Computed values

Crystal & Symmetry & Case & Method & Remark & Result \\
\hline
clean amorphous InGaZnO$_4$ surface & - & Cl atom (bonded to Zr, and to Zn of the surface) of intact adsorbed ZrCl4, θ = 0.86 nm⁻² & HSE06 ΔSCF on r2SCAN+rVV10 geometries & its lab check passed, but had no case like this; one small patch, and a learned potential made the glass & core-level Cl 2p3/2 binding energy (from the vacuum level of the adsorbate-free surface, calibrated to one measured line) 205.03 eV \\
bare Ru(0001) & - & reaction Ru(cymene)(chd) → Ru(cymene)* + chd* (Ru(cymene)(chd) = (1,3-cyclohexadiene)(p-cymene)ruthenium) at a full inhibitor layer of (dimethylamino)trimethylsilane (bound by SiMe3(NMe2) → SiC5H14N* + ½ H2; 1.9 per nm²), less one molecule per cell,, 1.57 nm² cell, gas at 10 Pa & transition-state theory on rev-vdW-DF2//r2SCAN+rVV10 & not checked against measurements; a spectator ligand has slipped on or left its metal; an unconfirmed saddle; with estimated vibrations & Arrhenius activation energy of the reaction from the adsorbed state (250 °C) 1.37 eV; log10 of the rate constant of the reaction from the adsorbed state in s⁻¹ (250 °C) -0.1; log10 of the reverse rate constant in s⁻¹ (250 °C) 3.3; log10 of the forward rate per site in s⁻¹, ignoring the reverse reaction (250 °C) -0.1 \\
Si(100)-(2×1), with one H on each dimer atom & - & reaction SiH3Me → SiH2Me* + H* (opening one of the surface's Si-Si bonds; SiH3Me = methylsilane), 1.18 nm² cell, gas at 10 Pa & transition-state theory on r2SCAN+rVV10 & this method missed its lab check on sticking probabilities & Arrhenius activation energy of the reaction from the adsorbed state (250 °C) 2.24 eV; log10 of the prefactor of the reaction from the adsorbed state in s⁻¹ (250 °C) 12.9; log10 of the rate constant of the reaction from the adsorbed state in s⁻¹ (250 °C) -8.6; log10 of the reverse rate constant in s⁻¹ (250 °C) -8.3; log10 of the reaction probability per collision (250 °C) -22.4 \\
monoclinic HfO2 & P21/c & Se on O's site, on the O site with 4 Hf neighbours at a mean 2.20 Å, net spin 0 μB at charge +6 and 1 μB at charge +5, in a metastable form at charge +6 & r²SCAN & it has rearranged away from the named sites; one charge is never the lowest (negative U); an unsure charge correction; one charge would lose its carrier to a band; from an extrapolated curve; such values missed their lab check & relaxation energy (charge +6, from the geometry of charge +5) 1.41 eV \\
amorphous SiO$_2$ with 4.1×10¹⁴ OH/cm² & - & HfCl4 adsorbed on a full inhibitor layer of trimethoxy(propyl)silane (bound by Si(nPr)(OMe)3 + H* → SiC5H13O2* + CH4O; 2.8 per nm²), less one molecule per cell,, slab cell with a surface area of 1.45 nm² & transition-state theory on HSE06-D3(BJ)//r2SCAN+rVV10 & not checked against measurements; one patch of a glass that a learned potential made; the slab has a lower form; with estimated vibrations & Arrhenius activation energy of molecular desorption (250 °C) 1.37 eV; log10 of the rate constant of molecular desorption in s⁻¹ (150 °C) 1.3; log10 of the rate constant of molecular desorption in s⁻¹ (250 °C) 4.4; log10 of the rate constant of molecular desorption in s⁻¹ (350 °C) 6.5 \\